Calculated properties

We ran r²SCAN+rVV10 on a surface N atom (bonded to H and 2 Si; donating an H bond to O; 0.3 Å below the adsorbate-free surface's top heavy atom) beside reacted acetylacetone (enol) (split into C5H7O2 (on N and Si) and H (on N)) on beta-Si3N4 (0001) (clean surface) (0.67 nm⁻² coverage) (remark: the surface is metastable, as it has a lower form; other products may be lower) and found that its bond distance R(N–H) is 1.02 angstrom, its shortest N–Si bond is 1.69 angstrom, its N-Si bond length (max) is 1.70 angstrom and its donated H-bond length (H···O) is 2.24 angstrom.

We ran PBE0-D3(BJ)//ωB97X-D3(BJ) on the gas-phase dissociative ionization e⁻ + SiHCl → SiH + Cl⁺ + 2 e⁻ (remark: not checked against measurements) and found that its thermodynamic threshold (T = 0 K) is 17.36 eV.